We ran r2SCAN-D4//ωB97X-D3(BJ) on the gas-phase dissociative electron attachment e⁻ + Co(CO)(NO)(SMe2) → Co(CO)(SMe2) + NO⁻ (remark: not checked against measurements) and found that its thermochemical threshold energy at 0 K is 2.20 eV. When the gas-phase dissociative ionization e⁻ + PMe2(OSiMe3) → PMe2 + OSiMe3⁺ (rearranged) + 2 e⁻ is calculated with r2SCAN-D4//ωB97X-D3(BJ) (remark: not checked against measurements), the thermochemical threshold energy at 0 K is 10.14 eV. When the gas-phase dissociative electron attachment e⁻ + ZnMe(CH2SiMe3) → ZnMe⁻ + CH2SiMe3 is calculated with r2SCAN-D4//ωB97X-D3(BJ) (remark: not checked against measurements), the thermochemical threshold energy at 0 K is 2.26 eV. We ran PBE0-D3(BJ)//ωB97X-D3(BJ) on NCO⁻ formation from gaseous P(NCO)<sub>3</sub> by electron-induced ion-pair dissociation, leaving P(NCO)<sub>2</sub>⁺ (remark: not checked against measurements) and found that its thermochemical threshold energy at 0 K is 8.06 eV. When the gas-phase dissociative ionization e⁻ + AlMeCl2 → AlCl2 + CH3⁺ + 2 e⁻ is calculated with r2SCAN-D4//ωB97X-D3(BJ) (remark: not checked against measurements), the thermochemical threshold energy at 0 K is 13.44 eV. We ran r2SCAN-D4//ωB97X-D3(BJ) on gas-phase negative ion formation via e⁻ + C<sub>2</sub>H<sub>3</sub>Cl → CHClCH + H⁻ (parent molecule: chloroethylene) (remark: not checked against measurements) and found that its thermochemical threshold energy at 0 K is 3.87 eV. When the gas-phase reaction e + SiOCl(OH) → SiO(OH) + Cl⁺ + 2e is calculated with ωB97M-V//ωB97X-D3(BJ) (remark: not checked against measurements), the thermochemical threshold energy at 0 K is 17.51 eV. When the gas-phase ion-pair formation e⁻ + GeH3(vinyl) → GeH2(vinyl)⁺ + H⁻ + e⁻ is calculated with PBE0-D3(BJ)//ωB97X-D3(BJ) (remark: not checked against measurements), the thermochemical threshold energy at 0 K is 9.94 eV. When the gas-phase reaction of Be(OH) with a free electron to produce Be and the OH⁻ anion is calculated with ωB97M-V//ωB97X-D3(BJ) (remark: not checked against measurements), the thermochemical threshold energy at 0 K is 2.75 eV. We ran r2SCAN-D4//ωB97X-D3(BJ) on electron-impact ion-pair formation from gas-phase WSF giving WS⁺ and F⁻ (remark: not checked against measurements) and found that its thermochemical threshold energy at 0 K is 10.34 eV. We ran ωB97M-V//ωB97X-D3(BJ) on the gas-phase dissociative ionization e⁻ + Zn(NEt2)2 → Zn(NEt2) + NEt2⁺ (rearranged) + 2 e⁻ (remark: not checked against measurements) and found that its thermochemical threshold energy at 0 K is 8.24 eV. We ran B2GP-PLYP-D3(BJ)//ωB97X-D3(BJ) on the gas-phase ion-pair formation e⁻ + AlH(OH)2 → Al(OH)2⁺ + H⁻ + e⁻ (remark: not checked against measurements; a structure keeps a stray imaginary mode) and found that its thermochemical threshold energy at 0 K is 10.30 eV. We ran PBE0-D3(BJ)//ωB97X-D3(BJ) on the dissociative (e,2e) reaction of gas-phase IrCl3 leading to neutral IrCl2 and the Cl⁺ ion (remark: not checked against measurements) and found that its thermochemical threshold energy at 0 K is 15.54 eV. When the gas-phase dissociative ionization e⁻ + SbMe2(NCO) → SbMe(NCO)⁺ + CH3 + 2 e⁻ is calculated with r2SCAN-D4//ωB97X-D3(BJ) (remark: not checked against measurements), the thermochemical threshold energy at 0 K is 10.10 eV. When electron-impact ion-pair formation from gas-phase SiHFClI giving SiFClI⁺ and H⁻ is calculated with ωB97M-V//ωB97X-D3(BJ) (remark: not checked against measurements), the thermochemical threshold energy at 0 K is 10.86 eV. When the gas-phase dissociative electron attachment e⁻ + RhCp(CO)(PH3) → Rh(CO)(PH3)⁻ + Cp is calculated with B2GP-PLYP-D3(BJ)//ωB97X-D3(BJ) (remark: not checked against measurements), the thermochemical threshold energy at 0 K is 2.16 eV. We ran ωB97M-V//ωB97X-D3(BJ) on the gas-phase dissociative ionization e⁻ + SiF3(NHtBu) → SiF2(NHtBu) + F⁺ + 2 e⁻ (remark: not checked against measurements) and found that its thermochemical threshold energy at 0 K is 24.49 eV. When the gas-phase dissociative electron attachment e⁻ + nBuOH → CH3CH2CH2CHOH⁻ + H (parent molecule: 1-butanol) is calculated with PBE0-D3(BJ)//ωB97X-D3(BJ) (remark: not checked against measurements), the thermochemical threshold energy at 0 K is 4.13 eV. When the gas-phase dissociative electron attachment e⁻ + Nb(NH2)4 → Nb(NH2)3⁻ + NH2 is calculated with CCSD(T)//ωB97X-D3(BJ) (remark: not checked against measurements; a ground state's spin is unsure), the thermochemical threshold energy at 0 K is 3.75 eV. When electron ionization of gaseous BH(OH) with neutral loss of BH to leave OH⁺ and 2 free electrons is calculated with CCSD(T)//ωB97X-D3(BJ) (remark: not checked against measurements), the thermochemical threshold energy at 0 K is 18.37 eV. We ran ωB97M-V//ωB97X-D3(BJ) on the gas-phase dissociative ionization e⁻ + GeCl3(OtBu) → GeCl2(OtBu)⁺ + Cl + 2 e⁻ (remark: not checked against measurements) and found that its thermochemical threshold energy at 0 K is 11.57 eV. We ran B2GP-PLYP-D3(BJ)//ωB97X-D3(BJ) on the gas-phase dissociative electron attachment e⁻ + ZrCl(NH2)2 → ZrCl(NH2)⁻ + NH2 (remark: not checked against measurements) and found that its thermochemical threshold energy at 0 K is 3.62 eV. When the gas-phase ion-pair formation e⁻ + borazine → H5B3N3⁺ (SMILES [B]1NBNBN1) + H⁻ + e⁻ is calculated with B2GP-PLYP-D3(BJ)//ωB97X-D3(BJ) (remark: not checked against measurements), the thermochemical threshold energy at 0 K is 10.71 eV. When the gas-phase ion-pair formation e⁻ + Ta(tBu)F4 → Ta(tBu)F3⁺ (rearranged) + F⁻ + e⁻ is calculated with PBE0-D3(BJ)//ωB97X-D3(BJ) (remark: not checked against measurements), the thermochemical threshold energy at 0 K is 9.16 eV.